Simulation summary

| crystal | system | functional | remark | result |
|---|---|---|---|---|
| bare monoclinic HfO2(-111) | N atom (bonded to 2 C and Si, and to Hf of the surface; one of 2 alike) of intact adsorbed SiMe2(NMe2)2, coverage 0.76 per nm² | HSE06 ΔSCF on r²SCAN+rVV10 geometries | its lab check passed, but had no case like this; at best metastable, as a reacted form is lower | nitrogen 1s ionisation energy referred to the adsorbate-free surface's vacuum level after calibration against a single measured line 404.60 eV |
| amorphous Si3N4 with 4.3 NH2 and 4.3 NH per nm² | surface N atom (bonded to 3 Si, and to Hf of the adsorbate; 2.1 Å below the adsorbate-free surface's top heavy atom) beside the adsorbed product of the step N-H* + HfCl4 → N-HfCl3* + HCl, coverage 0.86 per nm² | r²SCAN ΔSCF on r²SCAN+rVV10 geometries | its lab check passed, but had no case like this; one small patch, and a learned potential made the glass; the surface is metastable, as it has a lower form; the product may have lower forms | nitrogen 1s ionisation energy referred to the adsorbate-free surface's vacuum level after calibration against a single measured line 401.70 eV; EB(N 1s) − EB(substrate N 1s) 0.68 eV; N 1s XPS shift due to initial-state effects, measured from the substrate's own peak 0.89 eV; final-state term of ΔEB(N 1s) relative to the substrate peak -0.21 eV |
| uncovered (110) face of molybdenum | N atom (in C8H24N4Ta; bonded to 2 C and Ta, and to Mo of the surface; one of 3 alike) of the adsorbed product of the step Ta(NMe2)5 → Ta(NMe2)4* + NMe2*, coverage 0.89 per nm² | r²SCAN ΔSCF on r²SCAN+rVV10 geometries | its lab check passed, but had no case like this; the product may have lower forms | N 1s core-level binding energy (CLBE, Fermi-level reference, aligned to one measured peak) 399.19 eV |
| (2×2)-O/Ru(0001) (0.25 ML, hcp hollow) | N atom (bonded to 2 C and Al; one of 3 alike) of intact adsorbed Al(NMe2)3, coverage 0.99 per nm² | PBEsol ΔSCF on r²SCAN+rVV10 geometries | its lab check passed, but had no case like this | N 1s core-level binding energy (CLBE, Fermi-level reference, aligned to one measured peak) 397.81 eV |
| amorphous InGaZnO₄ surface with OH at an areal density of 6.9 nm⁻² | N atom (in C2H7InNO; bonded to 2 C and In, and to Ga of the surface) of the adsorbed product of the step O-In(NMe2)2* + H2O → O-In(NMe2)(OH)* + HNMe2 (earlier: In(NMe2)3 monomer binds at O-H and loses NMe2 as HNMe2), coverage 0.86 per nm² | PBEsol ΔSCF on r²SCAN+rVV10 geometries | its lab check passed, but had no case like this; one small patch, and a learned potential made the glass; the surface is metastable, as it has a lower form; the product may have lower forms | nitrogen 1s ionisation energy referred to the adsorbate-free surface's vacuum level after calibration against a single measured line 403.91 eV |
| α-cristobalite SiO₂(101) with 4.9 Q³ silanols/nm² | N atom (in C9H22N3, which has no bond to the surface; bonded to 3 C) of reacted N,N'-diisopropyl-N'',N''-dimethylguanidine (turned into C9H22N3 (with H from the slab, with no bond to the surface)), coverage 0.61 per nm² | HSE06 ΔSCF on r²SCAN+rVV10 geometries | its lab check passed, but had no case like this; other products may be lower | nitrogen 1s ionisation energy referred to the adsorbate-free surface's vacuum level after calibration against a single measured line 406.10 eV |
| amorphous Al₂O₃ surface with OH at an areal density of 7.2 nm⁻² | N atom (bonded to H, C and N; donating an H bond to O) of intact adsorbed 1,2,4-triazole, coverage 0.90 per nm² | r²SCAN ΔSCF on r²SCAN+rVV10 geometries | one small patch, and a learned potential made the glass; the surface is metastable, as it has a lower form | nitrogen 1s ionisation energy referred to the adsorbate-free surface's vacuum level after calibration against a single measured line 407.00 eV |
| clean Si-Co-Si trilayer-terminated CoSi₂(111) | N atom (bonded to N and O) of intact adsorbed N2O, coverage 0.91 per nm² | r²SCAN ΔSCF on r²SCAN+rVV10 geometries | its lab check passed, but had no case like this; at best metastable, as a reacted form is lower | N 1s core-level binding energy (CLBE, Fermi-level reference, aligned to one measured peak) 399.55 eV |